Simulation summary

H12Li3NaO24Si8 (#1); DFT-PBEsol (remark: doubtful: the cell isn't fully relaxed); average electronic part of the relative permittivity 2.470; orientationally averaged refractive index in the long-wavelength limit 1.572
chalcopyrite AlLiTe2; DFT-PBEsol; average electronic part of the relative permittivity 6.302; orientationally averaged refractive index in the long-wavelength limit 2.510; Δn (ne − no) 0.066
BrI5PbTh (#9); DFT-PBEsol; average electronic part of the relative permittivity 5.544; orientationally averaged refractive index in the long-wavelength limit 2.354
Al4N8Sc3Y (#8); DFT-PBEsol (remark: doubtful); average electronic part of the relative permittivity 8.141; orientationally averaged refractive index in the long-wavelength limit 2.853
O4SiSn (#109); DFT-PBEsol; average electronic part of the relative permittivity 4.023; orientationally averaged refractive index in the long-wavelength limit 2.006; Δn (ne − no) 0.081
GaH6KNa2 (#225); SG4; average electronic part of the relative permittivity 3.587; orientationally averaged refractive index in the long-wavelength limit 1.894; Δn (ne − no) 0.000
Br4CsCu2Li (#23); EV93; average electronic part of the relative permittivity 2.833; orientationally averaged refractive index in the long-wavelength limit 1.683
Ge2MgO8Zn3 (#166); DFT-PBEsol; average electronic part of the relative permittivity 4.300; orientationally averaged refractive index in the long-wavelength limit 2.074
N2NbO4Sr2Ta (#79); DFT-PBEsol (remark: doubtful); average electronic part of the relative permittivity 6.407; orientationally averaged refractive index in the long-wavelength limit 2.531
Zn4TeSSe2 (Pm); DFT-PBEsol (remark: doubtful); average electronic part of the relative permittivity 7.558; orientationally averaged refractive index in the long-wavelength limit 2.749
CsH5KN (#8); DFT-PBEsol; average electronic part of the relative permittivity 2.864; orientationally averaged refractive index in the long-wavelength limit 1.692
Se2Te3Zn5 (#5); DFT-PBEsol (remark: doubtful); average electronic part of the relative permittivity 8.554; orientationally averaged refractive index in the long-wavelength limit 2.925